Cl-terminated m-HfO₂(1̄11) (9.2 Cl nm⁻²), ligand transfer Cl* + Ga(CH3)3 → CH3* + GaCl(CH3)2, which hands CH3 to a top Hf atom (originally bonded to 4 O and 3 Cl), in-plane supercell area: 1.31 nm2 by r2SCAN+rVV10 (remark: a far lower form of the product probably exists; includes the strain of a crowded layer) → length of the new C-Hf bond in the product 2.39 Å